Calculated properties

W2C (space group Pbcn), P substituting for C, 25% P; LDA; mean density of states in a window of roughly ±0.4 eV centred on EF: 0.515 states/eV per atom